Calculated properties

DFT (r2SCAN) predicts that monoclinic La₂LuAlO₆ (space group C2/m) (-2.4% uniaxial strain along [010]) has a lattice parameter a of 9.755 Å, a unit-cell parameter b of 5.482 Å, a length of lattice vector c of 5.712 Å, a D_calc of 7.573 g/cm³, a nearest-neighbor distance averaged over all atoms of 2.035 Å and a shortest O–neighbor distance in the first coordination shell of 1.889 Å.

DFT (r2SCAN) gives cubic Nb₄CN₃ (space group Pm-3m) a lattice parameter a of 4.428 Å, a D_calc of 8.139 g/cm³ and a nearest-neighbor distance averaged over all atoms of 2.214 Å.

DFT (PBE) predicts that tetragonal Ca₂BiTaO₆ (space group I4/m) has a lattice parameter a of 5.839 Å, a length of lattice vector c of 8.482 Å, a D_calc of 6.502 g/cm³ and a nearest-neighbor distance averaged over all atoms of 2.128 Å.

DFT (PBE) gives cubic Ba₂SbPO₆ (space group Fm-3m) a lattice parameter a of 8.157 Å, a D_calc of 6.406 g/cm³ and a nearest-neighbor distance averaged over all atoms of 2.052 Å.

PBE+U predicts that rhombohedral Cr₆ReO₁₂ (space group R-3) has a lattice parameter a of 9.179 Å and a length of lattice vector c of 8.255 Å.

DFT (PBEsol) gives ZnTe (space group P63mc) (at 6 GPa) a lattice parameter a of 4.153 Å, a length of lattice vector c of 20.41 Å, a D_calc of 6.308 g/cm³, a nearest-neighbor distance averaged over all atoms of 2.544 Å, a shortest Zn–neighbor distance in the first coordination shell of 2.542 Å and a longest Zn bond length in the first coordination shell of 2.553 Å. Experimentally, ZnTe (zincblende, F-43m) at ambient pressure has a density of 5.64 g/cm³.

DFT (LDA) gives rhombohedral Ge₉Si (space group R3m) (+1% uniaxial strain along [11-20]) a lattice parameter a of 3.960 Å, a length of lattice vector c of 48.33 Å, a D_calc of 5.142 g/cm³, a nearest-neighbor distance averaged over all atoms of 2.416 Å, a shortest Si–neighbor distance in the first coordination shell of 2.382 Å and a longest Si bond length in the first coordination shell of 2.418 Å.

DFT (PBEsol) gives orthorhombic tungsten(VI) oxide (space group Imma) a lattice parameter a of 5.386 Å, a unit-cell parameter b of 7.537 Å, a length of lattice vector c of 5.329 Å, a D_calc of 7.118 g/cm³ and a nearest-neighbor distance averaged over all atoms of 1.905 Å. In experiments on WO3 (P21/c), the density is 7.16 g/cm³ (crystalline, approximate).